DFT results

Ti2VHfO8 (Pmm2) by MACE-MPA-0+D3(BJ) (machine-learned potential) -> volume 10 Å³ per atom
ZrTi7N8 (P2/m) by revPBE -> density of states within about 0.4 eV of the Fermi level 0.404 states/eV per atom
RuAl (Pm-3m), at the lattice parameters of AlNi by PBEsol -> density of states within about 0.2 eV of the Fermi level 0.658 states/eV per atom, mean Fermi velocity 6.489 10⁵ m/s
rutile hafnia (P42/mnm), +1% uniaxial strain parallel to [110] by PBE -> hole mass (harmonic mean over directions) 2.185 m_e
Sc2O2Se (I4/mmm) by MACE-MPA-0 (machine-learned potential) -> volume 15 Å³ per atom
Ga8Se5S3 (P3m1) by PET-OMat-S+D3(BJ) (machine-learned potential) -> volume 23 Å³ per atom
α-PbO (P4/nmm), +1.5% biaxial strain in the (001) plane by rev-vdW-DF2 -> lattice constant a 4.093 Å, lattice constant c 4.917 Å, density 8.999 g/cm³, mean distance to the nearest neighbour 2.355 Å, shortest distance from Pb to its first shell of neighbours 2.355 Å, longest distance from Pb to its first shell of neighbours 2.355 Å [experiment: unstrained PbO (litharge, P4/nmm): density 9.36 g/cm³; unstrained PbO (red, tetragonal, P4/nmm): a = 3.975, c = 5.023 Å (300 K)]
Sn2Si2CGe3 (R3m), pressure: 3 GPa by r²SCAN -> change in volume -3.830 %
Al6C3P2 (R-3m) by MACE-MPA-0 (machine-learned potential) -> shear modulus (Hill average) 45.36 GPa, Young's modulus (Hill average) 121.2 GPa, elastic constant C11 171.3 GPa, elastic constant C12 92.04 GPa, elastic constant C13 78.04 GPa, elastic constant C33 297.0 GPa
tetragonal GeS2 (I-42d), -0.5% biaxial strain in the (110) plane by LDA -> mean electron mass 0.64 electron masses
Mo3Si5C8 (P3m1), under biaxial strain of +0.75% in the (0001) plane by r²SCAN -> density of states within about 0.4 eV of the Fermi level 0.384 states/eV per atom, energy relative to the unstrained cell 1.713 meV/atom, mean in-plane stress, positive in tension 3.518 GPa
Hg8PdV3 (P4/mmm) by optB86b-vdW -> net moment 0.8 μB per atom